Computed values

Within PBE, L12 Pd₃Ti (111) (film thickness 6.7 Å) is found to have a density of states N(E) averaged over approximately E_F ± 0.2 eV of 0.469 states/eV per atom. Within PBEsol, a neutral O-site vacancy (site 2 of 4) in BST50 [P4mm, #99] (30 atoms/cell) (remark: doubtful: the moment doesn't fit the electron count, so bands are partly filled on this k-mesh) is found to have a total spin moment per cell of 1.068 μ_B and a largest on-site spin moment of 0.117 μ_B. CdCl₂HgS₄Sb₂ [Pmn2₁, #31] was studied in PBE, where its reciprocal of the direction-averaged inverse hole effective mass equals 1.451 m₀ and its energy of mixing ΔE_mix (reference states: CdSbS₂Cl and HgSbS₂Cl, both in space group Pnma) equals -0.162 meV per atom. Within PBE, ordered Hf₀.₂₅Zr₀.₇₅O₂ [Amm2, #38] is found to have a computed largest energy gap near the Fermi level of 4.064 eV and a computed highest occupied to lowest unoccupied eigenvalue gap of 4.064 eV.